[r2SCAN+SOC] hafnium molybdenum silicide Hf2Mo3Si4 (P21/c, monoclinic), (0 1 0) facet, 13.4 Å thick film: E_vac − EF = 3.80 eV
[HSE06] IrPtGe2 (P21/m): mean density of states in a window of roughly ±0.2 eV centred on EF = 0.121 states/eV per atom
[r2SCAN] sodium radium iridium hydride NaRaIrH6 (F-43m, cubic), neutral radium-site vacancy, 36-atom supercell: calculated widest gap in the density of states around EF = 3.027 eV, calculated HOMO-LUMO energy gap ΔEHL = 0.000 eV
[HSE06] potassium magnesium cobalt hydride K2MgCoH6 (P-3m1, trigonal), (11-20) facet, 5.7 Å thick film: E_vac − EF = 2.57 eV
[revTPSS] indium aluminum phosphide InAl5P6 (C222, orthorhombic), neutral aluminum-site vacancy (site 3 of 3), 24-atom host supercell, chemical potentials taken from the elemental phases (remark: doubtful: it includes the strain energy of another functional's geometry): defect formation enthalpy ΔHf = 4.85 eV
[r2SCAN+SOC] B2 GdAl(1 1 0) slab, 5.1 Å thick film: mean density of states in a window of roughly ±0.2 eV centred on EF = 0.731 states/eV per atom, largest local magnetic moment (spin contribution) = 7.008 Bohr magnetons, max. abs. orbital moment on a single atom = 0.025 Bohr magnetons
[HSEsol] CuInSn2 (P4/mmm), (110) surface, 9.1 Å film (remark: doubtful): mean density of states in a window of roughly ±0.2 eV centred on EF = 0.344 states/eV per atom
[PET-OMat-S (machine-learned potential)] MgRh2Ga4 (P42/mnm), neutral Mg-on-Rh antisite, 28-atom cell, from the pure elements: defect formation enthalpy ΔHf = 1.94 eV
[r2SCAN+rVV10] intermetallic Y8Cu3Au3Zn2 (I4/mmm, tetragonal): mean density of states in a window of roughly ±0.4 eV centred on EF = 0.604 states/eV per atom, excess enthalpy over a mechanical mixture of P4/mmm Y4Au3Zn and P4/mmm Y4Cu3Zn = 0.219 meV/atom
[r2SCAN] hafnium titanium germanide Hf3Ti2Ge3 (P63/mcm, hexagonal), neutral native germanium interstitial, 32-atom supercell: mean density of states in a window of roughly ±0.4 eV centred on EF = 0.493 states/eV per atom
[PBEsol] intermetallic MgIr2Sn2, slab cut parallel to the (10-10) plane, around 12 Å in thickness, indices relative to the ordered structure's axes: mean density of states in a window of roughly ±0.2 eV centred on EF = 0.483 states/eV per atom
[r2SCAN] TiCoGeSi (Pmn21, orthorhombic): unit-cell edge length a = 3.786 Å, b lattice parameter = 5.705 Å, c-axis length = 4.959 Å, ρ = 6.434 g/cm^3, average distance from each atom to its closest neighbor = 2.399 Å, shortest nearest-neighbor distance = 2.309 Å